DFT results

Ca₂Al₃Si₄ (P2₁), sodium at the calcium position (Na_{Ca}) (site 1 of 2), on 1 of 8 sublattice sites by r2SCAN meta-GGA => density of states N(E) averaged over approximately E_F ± 0.4 eV 0.313 states/eV per atom
ScVPd₁₄ (P4/mmm), neutral antisite scandium on the palladium sublattice (Sc_{Pd}) (site 3 of 5), 32-atom supercell by DFT (PBEsol) => density of states N(E) averaged over approximately E_F ± 0.4 eV 1.002 states/eV per atom, spin polarisation near the Fermi level 4.77 %, total magnetic moment per cell 1.092 μB, largest single-site spin moment (m_max) 0.493 μB
La₃Rh₂Pt₇ (C2/m), neutral vacant platinum site (Va_{Pt}) (7-fold site), 36-atom supercell by r2SCAN meta-GGA => density of states N(E) averaged over approximately E_F ± 0.4 eV 0.712 states/eV per atom
HfTaS₂Te₂ (P3m1), neutral vacant sulfur site (Va_{S}) (next to 3 Ta), 24-atom supercell by r2SCAN+rVV10 => density of states N(E) averaged over approximately E_F ± 0.4 eV 0.330 states/eV per atom
Rh₂Te (P31m) by HSE12 => density of states N(E) averaged over approximately E_F ± 0.4 eV 0.321 states/eV per atom
Ti₂Nb₃Ta₂C₇ (Cm), neutral antisite tantalum on the titanium sublattice (Ta_{Ti}) (site 2 of 2), 42-atom supercell by r2SCAN meta-GGA => density of states N(E) averaged over approximately E_F ± 0.4 eV 0.317 states/eV per atom
Nb₄AgSnC₂ (P6̄m2), neutral native tin interstitial (Snᵢ), 32-atom supercell by r2SCAN+D3(BJ) => density of states N(E) averaged over approximately E_F ± 0.4 eV 0.434 states/eV per atom
YMnNi₄ (F4̄3m) by HSE06 hybrid DFT => density of states N(E) averaged over approximately E_F ± 0.4 eV 0.411 states/eV per atom, spin polarisation near the Fermi level -37.25 %, largest single-site spin moment (m_max) 4.415 μB
TaNbRu₆ (I4/mmm), lead at the tantalum position (Pb_{Ta}), on 1 of 4 sublattice sites by r2SCAN meta-GGA => density of states N(E) averaged over approximately E_F ± 0.4 eV 1.085 states/eV per atom
Sr₃Rh₂Zn (R3̄c), barium at the strontium position (Ba_{Sr}), on 1 of 12 sublattice sites by r2SCAN meta-GGA => density of states N(E) averaged over approximately E_F ± 0.4 eV 0.427 states/eV per atom
MgMnHfSe₄ (Imma) by DFT (PBEsol) (remark: doubtful: the average over energy may be far from the value at the Fermi level itself, and can even change the other way) => density of states N(E) averaged over approximately E_F ± 0.4 eV 0.204 states/eV per atom
Ti₄Mo (P1̄), neutral antisite titanium on the molybdenum sublattice (Ti_{Mo}), 30-atom supercell by DFT (PBEsol) => density of states N(E) averaged over approximately E_F ± 0.4 eV 1.513 states/eV per atom